Calculated properties

amorphous In2O3, O atom (neighbours In at 2.20 Å (which has 4 O), In at 2.23 Å (6 O), In at 2.32 Å (5 O), In at 2.42 Å (5 O); 2.43 Å from the defect) at an O vacancy holding one H (charge +1; as H on metal; the missing O was bonded to 3 In; nearest metals In at 2.1 Å, In at 2.2 Å, In at 2.3 Å, In at 3.1 Å and In at 3.2 Å)
functional: HSE06 ΔSCF on r²SCAN geometries
remark: not checked against measurements; a learned potential made the glass; without the cell's charged background, about 0.2 eV higher per unit of positive charge
E_B(O 1s) − ⟨E_B(O 1s, defect-free film)⟩: -0.37 eV

ordered Ga₀.₂₅Al₀.₇₅P (P4̄3m, #215), F interstitial defect, chemically ordered alloy, elemental reservoirs (Δμ_i = 0 for all species)
functional: HSE06 hybrid DFT
remark: a lower state may be missing; not checked against measurements
energy of defect formation with the Fermi level at the gap centre: -2.37 eV
defect charge state q (E_F at midgap): -1 e
energy of formation for net charge +1 with the electron chemical potential at the VBM: -2.26 eV
energy of formation for net charge -1 with the electron chemical potential at the VBM: -1.22 eV

clean Ni(111) surface, surface Ni atom (bonded to 9 Ni, and to C of the adsorbate; 0.1 Å above the adsorbate-free surface's top heavy atom; one of 4 alike) beside the adsorbed product of the step CoCp(CO)2 → Co(C5H5)(CO)* + CO*, surface coverage 1.20 nm⁻²
functional: r²SCAN ΔSCF on r²SCAN+rVV10 geometries
remark: its lab check passed, but had no case like this; the product may have lower forms; about the mean of a spin-split line
Ni 2p3/2 binding energy shift relative to the substrate peak: 0.02 eV
initial-state contribution to the substrate-referenced nickel 2p3/2 binding-energy shift: -0.42 eV
final-state component of the Ni 2p3/2 CLS (referenced to the substrate line): 0.44 eV

α-Ga2O3 (R-3c) with Ta on 3.12% of the Ga sites (1.3×10²¹ cm⁻³), periodic array of neutral dopants, at the undoped r2SCAN lattice, site symmetry 1, no spin-orbit coupling
functional: LAK on r²SCAN geometries
remark: not checked against measurements; another form is close in energy, and other methods may prefer it
mean energy of the second-lowest majority-spin Ta d level in the conduction band above the valence band edge: 5.18 eV
bottom of the second-lowest majority-spin tantalum d level in the conduction band above the valence band edge: 5.17 eV
upper edge of the second-lowest majority-spin Ta d resonance in the conduction band relative to the VBM: 5.19 eV
fractional occupancy of the second-lowest Ta d-derived level in the conduction band, majority spin: 0.0 %
Ta weight of the second-lowest majority-spin Ta d level in the CB: 73 %

zinc-blende CdTe (F-43m), As on Te's site, net spin 1 μB at charge 0 and 0 μB at charge -1
functional: HSE06 hybrid DFT
remark: one charge is never the lowest (negative U); such values missed their lab check
energy of the effective phonon mode at charge 0, 1D configuration coordinate for the 0/-1 transition: 6 meV
Franck–Condon energy E_FC in final charge state -1, from the ground-state geometry of initial charge state 0: 0.20 eV
Huang–Rhys S of the final charge state -1 after a vertical transition at the geometry of charge state 0: 16
energy of the effective phonon mode at charge -1, 1D configuration coordinate for the 0/-1 transition: 11 meV
photoluminescence linewidth at 0 K for recombination of a conduction-band electron with the defect in charge state 0: 0.14 eV

one Au adatom at the A step of Os(0001), the step with a square microfacet
functional: transition-state theory on PBEsol with r²SCAN+rVV10's prefactor
remark: the same calculation in r2SCAN+rVV10 missed its lab check on barriers; only a scale, as the barrier is under 3 kT
single-path rate of terrace migration by hopping at 400 °C: 8.1e+10 s⁻¹

aqueous cleavage of the Si-Si bond of SiH(OSiH3)(SiH3)-SiH3 (a cluster model of silicon's native oxide) by water (helped by H3PO4), 3 extra explicit H2O, [etchant] = 1 M, associative pathway
functional: r²SCAN-D4/SMD//B3LYP-D4
remark: this method missed its lab check; the change with temperature is unreliable
log10 of the Eyring rate constant per bond (s⁻¹) at 80 °C and 1 M etchant: -6.7
log10 of the Eyring rate constant per bond (s⁻¹) at 160 °C and 1 M etchant: -5.1

near-interface V_Si in the HfO₂/SiO₂/Si(110) gate stack, 4.4 Å into the Si from interface 4, the lower (110) face of Si against SiO2, at a site bonded to 4 Si, Fermi level at the VBM of Si, against Si
functional: HISS
remark: one site in one model; not checked against measurements
E_f (q = +2): 4.32 eV
E_f (q = +1): 3.99 eV
E_f (q = -1): 5.26 eV
E_f (q = -2): 6.77 eV

amorphous In-Ga oxide (In:Ga = 1:1), O atom (bonded to 2 In and 1 Ga at 1.82 to 2.11 Å), defect-free, quenched sample 7
functional: LAK on r²SCAN geometries
remark: such values missed their lab check; a learned potential made the glass
oxygen-17 quadrupolar coupling C_Q: 5.24 MHz

antipolar orthorhombic (Pbca) HfO2 with Lu on 6.25% of the cation sites and compensating vacancies on 1.56% of the O sites, clamped to the polar phase's (001) plane at 0% biaxial strain, in its own lowest orientation, one quasi-random Hf30Lu2O63 cell
functional: r²SCAN+rVV10
volume per cation site: 33.32 Å³
average in-plane normal stress, (σ_1 + σ_2)/2, tension positive: 1.7 GPa

cleavage of the Ge-H bond of GeH(SiH₃)₂-H (a cluster model of SiGe) by F⁻ with NH₄⁺ in aqueous solution, direct reaction with 1 M pre-associated etchant without forming an adduct, 3 extra explicit solvent waters
functional: ωB97M-V/SMD//B3LYP-D4
remark: this method missed its lab check; ωB97M-V's barriers for Ge and SiGe are far above those from measured etch rates
gas-phase electronic contribution to the activation free energy at 25 °C: 84.8 kJ/mol
continuum solvation contribution to the Gibbs energy of activation at 25 °C: 20.3 kJ/mol
zero-point component ΔE_ZPE of the Gibbs activation energy at 25 °C: -5.2 kJ/mol
thermal enthalpy part of the Gibbs energy barrier at 25 °C: 3.6 kJ/mol
entropic barrier −TΔS‡ at 25 °C: 43.4 kJ/mol

Mn segregated to the coincidence interface between Rh(111) and N-terminated wurtzite AlN(0001̄), A = 0.75 nm² per solute, coincidence lattice of 4:3 surface meshes, azimuthal rotation 30°, AlN strained by -0.1% and -0.1%
functional: r2SCAN meta-GGA
remark: not checked against measurements; an idealized interface, with no sites tried inside the AlN
E_seg,FS (solute, bulk Rh substitutional site to Rh fracture surface, negative if bound): -0.30 eV

Si(100)(2×1) with 0.5 ML OH and 0.5 ML H paired on each dimer, with OH confined to one side of the row, Ti atom (bonded to 4 I, and to O of the surface) of intact adsorbed TiI4, surface coverage 0.85 nm⁻²
functional: r²SCAN ΔSCF on r²SCAN+rVV10 geometries
remark: not checked against measurements; the surface is metastable, as it has a lower form; less sure, as electrons probably drifted into a level that the hole pulls down; less sure for a transition metal in a compound
core-level Ti 2p3/2 binding-energy shift (relative to Ti bonded to 4 I in gaseous titanium tetraiodide): -2.23 eV
final-state (screening) part of the Ti 2p3/2 shift (relative to Ti bonded to 4 I in gaseous titanium tetraiodide): -1.97 eV

BaTiO₃–CaTiO₃ perovskite superlattice with (001) orientation, 1 and 1 cation planes in turn, stress-free, space group Aem2, pseudocubic axes a ≤ b, single domain at 0 K and fixed strain
functional: DFT-LDA
remark: the same calculation in r2SCAN+rVV10 missed its lab check; a very soft mode makes the permittivity uncertain normal to the layers; the cell is polar, so this may be a frozen ferroelectric's response
isotropic average of the static dielectric tensor: 105
out-of-plane static dielectric constant: 177
static dielectric constant along a: 109
static dielectric constant along b: 28.6
static permittivity ε_c: 177

the aqueous cleavage of the Ti-O bond of Ti(OH)3-OTi(OH)3 (a cluster model of TiO2) by HF2⁻, 6 further explicit waters, etchant at 1 mol/L, a path on which the metal first binds the new group
functional: r²SCAN-D4/SMD//B3LYP-D4
remark: this method missed its lab check; the change with temperature is unreliable; a lower path may exist; the metal has fewer neighbors than in many solids, so may react far more easily than its film; the metal may hold too few waters; ωB97M-V's barriers on metals are below measured ones; forms with a further bridge, which can be much lower, were left out
log10 of the Eyring rate constant per bond (s⁻¹) at 80 °C and 1 M etchant: 7.2

amorphous In-Ga-Zn oxide (In:Ga:Zn = 1:2:1), In atom (bonded to 4 O; to 6 O without the defect; 3.22 Å from the defect) at interstitial H (charge -1; as H on metal; nearest metals Zn at 1.6 Å, Ga at 1.8 Å, Ga at 2.6 Å, Ga at 3.2 Å and In at 3.2 Å)
functional: LAK on r²SCAN geometries
remark: such values missed their lab check, which had only other elements; a learned potential made the glass; usually not the lowest form at this charge; includes a lasting rearrangement of the glass
quadrupole coupling constant C_Q of ¹¹⁵In: 196 MHz

GeO₂-on-germanium system with (001) substrate orientation, Ge atom (bonded to 1 O at 1.80 Å and 2 Ge at 2.59 to 2.62 Å; 0.0 Å from the defect's centre; 0.3 Å into the Ge from the interface) at a Ge dangling bond (backed by two Ge and one O) (charge -1; 0.3 Å into the Ge from the interface) in a stack
functional: HSE06 hybrid DFT
remark: one small model of the interface
IAO-derived net atomic charge q(Ge) in the ground state: 0.42 e

Si dangling bond backed by two O and one Si near the SiO₂/Si(111) interface, 1.4 Å into the amorphous SiO2 from interface 1, total charge 0, reaction: Si-H + HF → Si-F + H2
functional: RPBE + transition-state theory with a kT/h prefactor
remark: one path at one site in one model; the products have a lower arrangement; not checked against measurements
base-10 logarithm of the reverse rate constant (s⁻¹) including zero-point energy at 125 °C: -9.3
base-10 logarithm of the reverse rate constant (s⁻¹) including zero-point energy at 400 °C: 0.0

gallium nitride, Li–F defect pair (Li(Ga)–Fᵢ), M_tot = 0 μ_B at q = -1, M_tot = 1 μ_B at q = -2
functional: r2SCAN meta-GGA
remark: this method missed its lab check
charge-state transition level (2-/-) referenced to the VBM: 1.37 eV
charge-state transition level (2-/-) under the CBM: 0.99 eV

3C-SiC:Se (F-43m, [Se] = 3.0×10²¹ cm⁻³, 6.25% of C sites), periodically repeated neutral dopants, lattice constants fixed at the undoped r2SCAN values, no SOC
functional: TASK on r²SCAN geometries
remark: the same calculation in HSE06 missed its lab check
calculated band-gap change ΔE_g for jellium electron doping of the pure host to the same carrier concentration: -0.166 eV
optical mass of the pristine host at the same free-electron density with compensating jellium: 0.426 m₀
unscreened plasma energy E_p of the undoped host with an equal conduction-electron density on a uniform positive background: 4.43 eV

gas-phase dissociation Ni(allyl)2 → Ni(allyl) + allyl
functional: CCSD(T)//ωB97X-D3(BJ)
remark: not checked against measurements; a large triples correction
bond dissociation energy (BDE) at 0 K: 3.87 eV

gaseous SiFI3, name: fluorotriiodosilane
functional: G0W0@ωB97X-D3(BJ)//ωB97X-D3(BJ)
remark: not checked against measurements
binding energy of occupied level 9 counted down from the HOMO, degenerate levels counted once: 21.6 eV
binding energy of occupied level 10 counted down from the HOMO, degenerate levels counted once: 22.7 eV
binding energy of occupied level 11 counted down from the HOMO, degenerate levels counted once: 37.6 eV

reaction AlH3(N(CH3)3)* → AlH3* + N(CH3)3* on Rh(111) precovered with 1.9 acac per nm², 1.57 nm² cell, acac: acetylacetonate
functional: harmonic transition-state theory on r²SCAN+rVV10//rev-vdW-DF2
remark: the same calculation in rev-vdW-DF2 missed its lab check on clean surfaces' barriers; the barrier may be too high, as the path starts above the reactants' lowest state; only an estimate, as no saddle converged; the slab's lower magnetic state isn't used; may be too fast, as any rise to the separated fragments isn't counted
log10 of the reactive sticking probability at 300 °C, assuming no blocking by the layer: 0.0

ruthenium (P6₃/mmc, #194), (0001) cleavage through a layer of substitutional Co on Ru sites, Co areal density 5.26 nm⁻², i.e. 1 per 3 in-plane primitive cells, uncharged cell, interlayer spacing 2.13 Å at the cut
functional: r²SCAN+rVV10 on r²SCAN geometries
remark: not checked against measurements
ideal work of separation to form two relaxed surfaces: 6.14 J/m2

amorphous In-Ga-Zn oxide (In:Ga:Zn = 3:1:1), In atom (bonded to 5 O; 3.22 Å from the defect) at an O vacancy with one H 3.6 Å away (charge -1; as H on metal; the missing O was bonded to 2 In and 1 Zn; the metals nearest to the vacant site are In at 1.6 Å, In at 2.1 Å, In at 2.2 Å, Zn at 2.6 Å and Zn at 3.1 Å)
functional: r2SCAN meta-GGA
remark: such values missed their lab check, which had only other elements; a learned potential made the glass; it may ionize in a larger cell; metals trap two of the electrons, and in HSE06 such forms are almost never as stable as charge +1
quadrupole coupling constant C_Q of ¹¹⁵In: -318 MHz
EFG tensor asymmetry: 0.54

ordered Hf₀.₅Zr₀.₅O₂ (Pc, #7), Si–vacancy defect pair (Si(Hf)–V(O)), polar orthorhombic phase, Hf and Zr in alternate (001) planes, charge +1, spin 1/2, on the O site with 2 Hf and 2 Zr at a mean 2.19 Å, about C1 symmetry, nucleus: Zr with 6 O at 2.04 to 2.26 Å, 3.49 Å from the atom with the most spin
functional: HSE06 hybrid DFT
remark: this charge is never the stable one
net spin within the atom's Voronoi cell: 0.233 electrons
PAW-sphere s spin population of the atom: 0.018 electrons
spin-up minus spin-down p occupation in the atom's PAW sphere: 0.007 electrons
atomic d spin population ρ_d (PAW sphere): 0.091 electrons
f-orbital spin population in the atom's PAW sphere: 0.001 electrons

indium phosphide, Ni dopant on an In site, M_tot = 3 μ_B at q = 0, M_tot = 2 μ_B at q = -1
functional: DD-r²SCAN
remark: such values missed their lab check
vertical photoluminescence energy for electron capture at charge 0: 0.94 eV
vertical photoionization energy for electron emission from charge state -1: 1.28 eV
vertical emission energy for recombination of a valence band hole with the defect in charge state -1: 0.20 eV
vertical valence-band-to-defect transition energy, initial charge 0: 0.54 eV

(Nd, Al) co-substituted perovskite SrTiO₃ (1 Nd on Sr sites and 1 Al on Ti sites per 8 formula units), one SQS realization, zero-stress geometry, s.g. P1, a ≤ b ≤ c in pseudocubic notation
functional: DFT (PBEsol)
remark: the same calculation in r2SCAN+rVV10 missed its lab check; the cell is polar, so this may be a frozen ferroelectric's response; omits the quantum motion that keeps real SrTiO3 non-polar
soft-mode frequency along the a axis: 68 cm^-1
soft phonon frequency for polarization along b: 62 cm^-1
soft phonon frequency for polarization along c: 62 cm^-1
fractional soft-mode contribution to ε_ion along a: 0.73
soft-mode fraction of the ionic dielectric constant along b: 0.10
soft-mode fraction of the ionic dielectric constant along c: 0.14

bare Ir(111), band of the symmetric Ru-O stretch of O bonded to Ir and Ru (one mode per cell) at the reacting site after the step RuO4 → RuO3* + O*, 1.0 nm² cell
functional: DFT (PBEsol)
remark: the product may have lower forms
bond length averaged over the stretching bonds: 1.809 Å

hydroxylated wurtzite ZnO(0001), with 5.6 bridging OH per nm², reaction O-Sn(OMe)3* + H2O → O-Sn(OH)(OMe)2* + MeOH (co-reactant's ligand exchange; following O-H* + Sn(OMe)4 → O-Sn(OMe)3* + MeOH; the grafted Sn is bonded to one O and one OH of the surface), 1.08 nm² cell
functional: rev-vdW-DF2//r²SCAN+rVV10
remark: not checked against measurements; the polar slab has an unscreened field
adsorption energy of the reactant before it reacts (negative values mean binding): -1.19 eV
ΔE_rxn from the separated reactants to the separated products: -0.02 eV
reaction energy to the adsorbed product state, referenced to the separated reactants, before desorption: -0.58 eV
energy needed to release the adsorbed product into the gas phase: 0.55 eV

monolayer of WSe2, one impact of a neutral 25 eV Xe atom, incident along the normal, on a line that passes 0.51 Å from Se at the top and 1.48 Å from W 1.7 Å below the top, slab at 0 K, at the moment of the greatest force on the projectile
functional: r²SCAN molecular dynamics
remark: one trajectory, not a mean
force on the incident particle: 25.9 eV/Å
projectile distance to the closest selenium atom: 2.00 Å
projectile depth d below the host's uppermost atom (d < 0 above it): -1.55 Å
projectile KE: 8.41 eV

clean Cu(111) surface, Ir atom (bonded to 5 C, and to 4 Cu of the surface) of intact adsorbed (1,3-cyclohexadiene)(methylcyclopentadienyl)iridium, surface coverage 0.67 nm⁻²
functional: r²SCAN ΔSCF on r²SCAN+rVV10 geometries
remark: not checked against measurements; partly dissociated, with a bond stretched by over 18%; less sure for a transition metal in a compound
core-level Ir 4f7/2 binding-energy shift (relative to Ir bonded to 9 C in gaseous Ir(MeCp)(chd), after adding the adsorbate-free surface's work function): -1.17 eV
initial-state part of the Ir 4f7/2 shift (relative to Ir bonded to 9 C in gaseous Ir(MeCp)(chd), after adding the adsorbate-free surface's work function): 1.45 eV
final-state (screening) part of the Ir 4f7/2 shift (relative to Ir bonded to 9 C in gaseous Ir(MeCp)(chd), after adding the adsorbate-free surface's work function): -2.62 eV